With r²SCAN+rVV10, we obtain for the etch step (*N)Si(OH)3 + H2O(g) → *NH + Si(OH)4(g) (H2O breaking the last Si-N back bond, with a neighbouring group of the surface as the proton's relay; once the site has reacted with 2 H2O) on (0001)-oriented β-Si3N4 covered by OH and NH species at respective areal densities of 6.0 and 6.0 per nm² (1.50 nm² cell) (remark: one edge is a state of the slab's back; the reference surface relaxed to a lower form; the surface is metastable, as it has a lower form) a theoretical energy gap Eg of the thin slab with its surface states prior to the reaction of 4.64 eV and a theoretical post-step slab gap (thin slab, incl. surface states, free of gaseous products) of 4.64 eV.

With r²SCAN+rVV10, we obtain for the band of the Si-O stretch of OH bonded to Si (one mode per cell) at the reacting site after the step O-HfCl3* + MeOH → O-HfCl2(OMe)* + HCl (earlier: HfCl4 binds at O-H and loses Cl as HCl) on α-cristobalite SiO2(101) with 4.9 single silanols per nm² (1.6 nm² cell) (remark: not checked against measurements; the product may have lower forms) a per-cell infrared absorption intensity for light polarized normal to the surface of 60 km/mol.

With HSE06 on r²SCAN geometries, we obtain for an H atom (neighbours Zn at 1.78 Å (which has 4 O), In at 1.86 Å (4 O), In at 2.33 Å (5 O); nearest O at 2.43 and 2.45 Å) at an O vacancy with one H 2.9 Å away (charge -1; as H on metal; the missing O was bonded to 1 In and 3 Zn; the metals nearest to the vacant site are Zn at 1.5 Å, Zn at 1.6 Å, Zn at 1.9 Å, In at 2.7 Å and In at 2.9 Å) in amorphous indium zinc oxide with an atomic In:Zn ratio of 1:2 (remark: such values missed their lab check, which had only other elements; a learned potential made the glass; metals trap two of the electrons, and in HSE06 such forms are almost never as stable as charge +1) a ²H C_Q of -0.041 MHz and an EFG tensor asymmetry of 0.53.

With RPBE on r²SCAN geometries, we obtain for an extra B atom in amorphous Ru50Ti50 (relaxed from the largest voids, mean over sites) (remark: the same calculation in r2SCAN missed its lab check; a learned potential made the glass; single hops understate the barrier to diffusion) a smallest single-jump activation barrier of 0.75 eV.

With ωB97M(2) with measured sublimation enthalpies, we obtain for the reaction Ru(dmbd)(CO)3(g) + 5/4 CH3OH(g) → Ru(s) + 5/4 dmbd(g) + 3/2 CO2(g) + 5/4 HCHO(g) (dmbd: 2,3-dimethylbutadiene) (remark: the same calculation in ωB97M-V missed its lab check) a heat of reaction at 298 K (ΔH) of 0.96 eV.

Calculations on a surface In atom (bonded to 5 O, and to F of the adsorbate; 1.4 Å below the adsorbate-free surface's top heavy atom; one of 2 alike) beside reacted MoF6 (split into F5MoO (with O from the slab, on In) and F (on In)) on hydroxylated cubic bixbyite In2O3(111) (3.4 bridging OH/nm²) (coverage 0.56 per nm²) with r²SCAN ΔSCF on r²SCAN+rVV10 geometries (remark: its lab check passed, but had no case like this; other products may be lower) yield an In 3d5/2 CLS relative to the substrate component of 0.54 eV, an In 3d5/2 BE shift from the substrate line (initial-state part only) of 0.37 eV and an In 3d5/2 final-state shift vs. the substrate line of 0.17 eV.

With HISS, we obtain for interstitial N near the a-HfO2/a-InGaZn4O7 interface (0.6 Å into the amorphous HfO2 from interface 2, bonded to 3 O at charge +5, bonded to 1 Hf + 1 In + 1 O + 1 Zn at charge -1) (remark: one site in one model; includes a wider rearrangement of the stack; its depth differs with its charge; the same calculation in HSE06 missed its lab check) a U_eff (q = +1) of -0.16 eV.

Calculations on the electron-induced dipolar dissociation of gaseous ZrCl4(AsH3) into Cl⁻ and ZrCl3(AsH3)⁺ with CCSD(T)//ωB97X-D3(BJ) (remark: not checked against measurements) yield a thermodynamic threshold (T = 0 K) of 7.64 eV.

With harmonic transition-state theory on optB88-vdW//rev-vdW-DF2, we obtain for the reaction Cu(acac)* + H* → Cu* + Hacac* on Al/Cu-terminated η2-CuAl(001) (axes b < c < a) (Hacac: acetylacetone (enol), acac: acetylacetonate) (remark: the same calculation in rev-vdW-DF2 missed its lab check on barriers; the saddle is only one stage's, and another may be higher; DFT didn't follow the whole path) a lg(kf/s⁻¹) at 200 °C, site-normalised, unit coverages of -5.5, a lg(kf/s⁻¹) at 300 °C, site-normalised, unit coverages of -2.3, a lg(kf/s⁻¹) at 400 °C, site-normalised, unit coverages of 0.0 and a log10(k_rev/s⁻¹) at 300 °C, per site at unit coverages of 2.2.

Calculations on the band of the rock of BH2 bonded to two Si (one mode per cell) at the reacting site after the step BH3(g) → BH2* + H* (at neighbouring atoms of two dimers in one row (bare Si and bare Si)) on otherwise H-covered Si(001)-2×1 (2.4 nm² cell) with DFT (PBEsol) (remark: not checked against measurements; the product may have lower forms; rough, from few k-points) yield an in-plane infrared intensity Ix + Iy per cell of 100 km/mol.

With r²SCAN+rVV10, we obtain for a zero-bias junction of w-Al0.67Sc0.33N(0001) with Ti-terminated TiN(111) on both sides (8 cation planes thick, ordered alloy with zigzag chains of the rarer cation, rock-salt TiN strained to fit the film, single domain, with Al in place of the metal of the electrode's first plane at its top interface, polarized toward the top interface, at the interface that the polarization points toward) (remark: not checked against measurements; the electrode is strained by up to 5.6%) a film–electrode spacing, measured from the outermost cations to the first electrode plane of 2.67 Å, an interface-plane rumpling on the electrode side of 0.02 Å, a Q_Bader/A of the electrode's nearer half of -3.12 e/nm², a Bader atomic charge averaged over the film's outermost N atoms of -2.23 e and a largest outward offset of the film's N from its terminal cation layer of -0.56 Å.

With transition-state theory on r²SCAN+rVV10, we obtain for the reaction CH3* + H* → CH4(g) (recombinative desorption) at neighbouring atoms of two dimers in one row (Ge-CH3 and Ge-H) on (001)-(2×1) surface of Ge, clean away from the reaction site (2.56 nm² cell) (remark: this method missed its lab check on barriers) a log10 of the rate constant in s⁻¹ at 300 °C of -9.2, a log10 of the rate constant in s⁻¹ at 400 °C of -5.8 and a log10 of the rate constant in s⁻¹ at 500 °C of -3.4.

Calculations on the etch step PF3(g) → F (on 1 Ga) + PF2 (on 1 As) (PF3 breaking its P-F bond) on pristine GaAs(110) (1.35 nm² cell) with transition-state theory on RPBE//r²SCAN+rVV10 (remark: not checked against measurements) yield a log10 of the reaction rate per free site in s⁻¹ from the gas phase at 1 Torr and 25 °C of -15.1, a log10 of the reaction rate per free site in s⁻¹ from the gas phase at 1 Torr and 250 °C of -8.0 and a log10 of the reaction rate per free site in s⁻¹ from the gas phase at 1 Torr and 600 °C of -4.0.

Calculations on a Ca–Si defect pair (CaAl–SiAl) in α-Al2O3 in R-3c, #167 (charge -1, spin 1/2, about C1 symmetry, nucleus: O with 3 Al at 1.79 to 1.91 Å, 2.3 Å from the atom with the most spin) with hybrid DFT (HSE06) (remark: this charge is never the stable one) yield an isotropic ¹⁷O hyperfine constant A_iso of -86.8 MHz, a ¹⁷O dipolar hyperfine coupling T (A∥ = a_iso + 2T) of -10.7 MHz, a CQ(¹⁷O) of 2.29 MHz, an asymmetry parameter of the electric-field-gradient (EFG) tensor of 0.54, a net spin within the atom's Voronoi cell of 0.078 electrons and an atomic s spin population ρs (PAW sphere) of 0.009 electrons.

With HSE06 (partly with r²SCAN force constants) + T-matrix and Boltzmann transport, we obtain for Gd on Zn's site in ZnInGaO4 in R3m (ordered model, charge +1, no free-carrier scattering, 1e20 defects/cm³) (remark: the same calculation in r2SCAN missed its lab check on dopants that give free carriers; the defect's scattering is probably a little low; the real, disordered material conducts heat much less well) a mean defect-induced phonon scattering rate at 0.5 THz of 0.079 ns⁻¹, a mean defect-induced phonon scattering rate at 1 THz of 1.7 ns⁻¹, a mean defect-induced phonon scattering rate at 1.5 THz of 25 ns⁻¹, a mean defect-induced phonon scattering rate at 2 THz of 100 ns⁻¹, a mean defect-induced phonon scattering rate at 3 THz of 63 ns⁻¹ and a mean defect-induced phonon scattering rate at 4 THz of 53 ns⁻¹.

With HSE06 ΔSCF on r²SCAN geometries, we obtain for an O atom (neighbours Ga at 1.82 Å (which has 4 O), Zn at 1.92 Å (4 O), Zn at 1.94 Å (5 O); 2.74 Å from the defect) at interstitial H (charge -1; as H on metal; nearest metals Ga at 1.6 Å, Ga at 2.7 Å, Zn at 2.8 Å, Zn at 3.0 Å and Ga at 3.0 Å) in amorphous gallium zinc oxide with an atomic Ga:Zn ratio of 2:1 (remark: not checked against measurements; a learned potential made the glass; usually not the lowest form at this charge; includes a lasting rearrangement of the glass; without the cell's charged background, about 0.2 eV higher per unit of positive charge) an EB(O 1s) − ⟨EB(O 1s, defect-free film)⟩ of -0.92 eV.